r2SCAN+rVV10 run on OH-terminated amorphous SiO2 (4.1 OH nm⁻²), band of the rock of CH3 bonded to C (mixed with the N-C stretch of CH2 bonded to C and N; C-C stretch of CH3 bonded to C; the lower in wavenumber of 2 such; one mode per cell) at the reacting site before the step O-H* + (O)2Hf(NEtMe)2* → (O)3Hf(NEtMe)* + HNEtMe (earlier: Hf(NEtMe)4 binds at O-H and loses NEtMe as HNEtMe, then the grafted group loses NEtMe as HNEtMe to another O-H), 1.5 nm² cell (remark: not checked against measurements; one small patch, and a learned potential made the glass) finished: out-of-plane IR intensity per cell = 24 km/mol